Simulation summary

compound & system & functional & remark & ΔE$_{TS2}$ vs. isolated reactants, H-O formation + Si-H scission + O-O scission [kJ mol⁻¹] \\
\hline
the aqueous oxidation of the Si-H bond of Si(SiH3)2F-H (a cluster model of silicon) by H2O2 with NH3 & 3 further explicit waters, etchant at 1 mol/L, its parts already together, multistep oxidation & ωB97M-V/SMD//B3LYP-D4 & this method missed its lab check; probably too high, as this functional overestimates saddles with a long O-O bond & 8.8 \\